formula; symmetry; functional; result; measured
PbY2F8; C2/m; r²SCAN+rVV10; "density ρ 6.13 g/cm^3; energy above the lowest-energy combination of other phases 29 meV atom⁻¹; cohesive energy 5.71 eV atom⁻¹"; -
CsLa2SbS2; P-3m1; r²SCAN+rVV10; "density ρ 4.95 g/cm^3; energy above the lowest-energy combination of other phases 23 meV atom⁻¹; cohesive energy 4.98 eV atom⁻¹"; -
NbGeSb; Pnma; DFT-r2SCAN; "density ρ 8.28 g/cm^3; energy above the lowest-energy combination of other phases 35 meV atom⁻¹; cohesive energy 4.62 eV atom⁻¹; total DOS at the Fermi energy 0.17 per eV per atom"; -
CsLiAl4Sb2Te4; C2; optB86b-vdW; "density ρ 4.29 g/cm^3; energy above the lowest-energy combination of other phases 41 meV atom⁻¹"; -
Zr2Ge3; Pmmn; DFT-r2SCAN; "density ρ 7.17 g/cm^3; energy above the lowest-energy combination of other phases 32 meV atom⁻¹; cohesive energy 5.30 eV atom⁻¹; total DOS at the Fermi energy 0.31 per eV per atom"; -
strontium metatantalate; Pnma; DFT-r2SCAN; "density ρ 7.64 g/cm^3; energy above the lowest-energy combination of other phases -30 meV atom⁻¹; cohesive energy 7.16 eV atom⁻¹"; -
HfPd7; Fm-3m; DFT-r2SCAN; "density ρ 12.46 g/cm^3; energy above the lowest-energy combination of other phases 60 meV atom⁻¹; cohesive energy 4.82 eV atom⁻¹; total DOS at the Fermi energy 0.72 per eV per atom"; -
WN2; P-6m2; DFT-r2SCAN; "density ρ 12.32 g/cm^3; energy above the lowest-energy combination of other phases 108 meV atom⁻¹; cohesive energy 6.21 eV atom⁻¹"; WN2 (hexagonal): density 7700 kg/m³
TiPt5Si; I4/mmm; DFT-r2SCAN; "density ρ 16.39 g/cm^3; energy above the lowest-energy combination of other phases 27 meV atom⁻¹; cohesive energy 6.27 eV atom⁻¹; total DOS at the Fermi energy 0.21 per eV per atom"; -
Pt11Ge6; Amm2; DFT-r2SCAN; "density ρ 15.70 g/cm^3; energy above the lowest-energy combination of other phases 57 meV atom⁻¹; cohesive energy 5.42 eV atom⁻¹; total DOS at the Fermi energy 0.20 per eV per atom"; -
TlCa2Mo2ReO12; P2/c; DFT-r2SCAN; "density ρ 5.45 g/cm^3; energy above the lowest-energy combination of other phases 20 meV atom⁻¹; cohesive energy 5.65 eV atom⁻¹"; -
Ba4Cu3O7; I-43m; r²SCAN+U; density ρ 6.15 g/cm^3; -